the reaction SiH3N(CH3)2* → N(CH3)2* + SiH3* on Ni-terminated δ-Ni2Si(100) (axes b < a < c) precovered with 2.9 PF3 per nm², 1.05 nm² cell by rev-vdW-DF2 => N-Si bond length in the transition state (breaking bond) 2.16 angstrom, modulus of the imaginary harmonic frequency of the transition structure on a rigid slab 192 cm^-1, net QTAIM charge on the adsorbate in the transition state -0.07 e, ZPE correction to the forward barrier 0.02 eV